DFT results

PBE run on monoclinic WPdGe2 (P2_1) finished: mean distance from the W site to its 13 nearest neighbours = 2.879 Å